Computed values

We ran r2SCAN on S diffusion along the coincident-site Rh(111)/SiO2(0001) heterointerface (O-terminated α-quartz SiO2) (coincidence-site match of 13:4 surface cells, θ = 13.9°, SiO2 strain -1.5%, -1.5%) (remark: this method missed its lab check; an idealized interface) and found that its ΔE_sub of S relative to the most stable S state there is 0.01 eV, its ΔE(S_Rh–V_Rh) vs. the lowest-energy S configuration there is 0.00 eV and its relative stability of the S interstitial/interstitialcy (energy above the lowest-energy S state there) is 0.69 eV.